Computed values

HSE06 run on MgY2Ni4Si3 in P-4m2, +0.5% biaxial strain in the (110) plane finished: theoretical band gap = 0.00 eV